Computed values

Task: estimate the r2SCAN+U+rVV10 result for BiCoGeO5 [C2/c].
Answer: formation energy -1.50 eV/atom

Q: What does HSE06+D3 give for monoclinic Ge1 Si2 Te5 [P2_1/c]?
A: The formation energy is -0.04 eV/atom.

Q: What does DFT-r2SCAN give for rhombohedral B2 La3 [R-3]?
A: The formation energy is -0.14 eV/atom.

Task: estimate the r2SCAN+rVV10 result for monoclinic O6 Rh2 Sn1 Zn1 [Cm].
Answer: formation energy -1.37 eV/atom

Q: What does BEEF-vdW give for orthorhombic Mn1 O4 Pt1 [Fdd2]?
A: The formation energy is -1.05 eV/atom.

Q: What does r2SCAN+rVV10 give for trigonal Fe1 Li1 Se2 [P3m1]?
A: The formation energy is -0.65 eV/atom.

Task: estimate the DFT (LDA) result for VSe2 [P-3m1].
Answer: formation energy -0.73 eV/atom

Task: estimate the DFT-r2SCAN result for tetragonal Cu5 Nb1 O4 [P4/n] (NM calculation).
Answer: formation energy -0.97 eV/atom

Task: estimate the DFT-r2SCAN result for Co2Ga3 [P4/mmm].
Answer: formation energy -0.13 eV/atom

Q: What does r2SCAN+rVV10 give for trigonal Ir1 O6 Pt2 [P-31m]?
A: The formation energy is -0.62 eV/atom.

Q: What does r2SCAN+rVV10 give for orthorhombic Ga1 N1 O4 Sn1 [Pmn2_1]?
A: The formation energy is -1.58 eV/atom.

Q: What does DFT-PBEsol give for BeCr2N3 [Cmc21]?
A: The formation energy is -0.60 eV/atom.